First-principles data

[r2SCAN meta-GGA] MoNbTe4, 2D slab: ΔH_f = -0.38 eV/atom
[GGA-PBEsol] tetragonal CaCoSb2 (P4/nmm), 2 GPa: volume per atom = 21.6 Å³ per atom
[DFT-LDA] orthorhombic AuBa (Pnma), +0.75% uniaxial deformation along [010]: DOS within ~0.2 eV of E_F = 0.616 states/eV per atom, strain energy E_s = 0.165 meV/atom, σ_uniaxial (tensile > 0) = 0.285 GPa
[DFT-LDA] Sc4CdCu2Zn (R-3m), -1.5% biaxial strain in the (0001) plane: DOS within ~0.2 eV of E_F = 0.944 states/eV per atom
[r2SCAN meta-GGA] monoclinic CaO8SrY2 (Cm): average Sr-site bond length (7 nearest neighbors) = 2.528 angstrom
[r2SCAN+D3(BJ)] SbCl5 (P63/mmc) (remark: doubtful): m_h* (harmonic average over directions) = 3.833 m₀
[PET-OMat-S (machine-learned potential)] orthorhombic Ga5Ru6Sn (Cmmm): ΔH_f = -0.22 eV/atom
[GGA-PBEsol] Co7Pd2 (P-62m): lowest zone-center optical phonon frequency (negative if imaginary) = 60.20 cm⁻¹
[optB86b-vdW] Ti2ZrTaW4Si4 (Amm2): DOS within ~0.4 eV of E_F = 0.717 states/eV per atom
[MACE-MPA-0 (machine-learned potential)] tetragonal AlTa3 (P4/mmm): K_0 = 183 GPa
[vdW-DF3-opt1] La2Fe2CoPtB4 (C222), +1.5% uniaxial strain along [001], other dimensions held: DOS within ~0.2 eV of E_F = 0.492 states/eV per atom
[DFT-LDA] tetragonal Br2Cl4CsNbRb (I-4m2), +3% [001] uniaxial strain, lateral dimensions fixed: DOS within ~0.2 eV of E_F = 1.204 states/eV per atom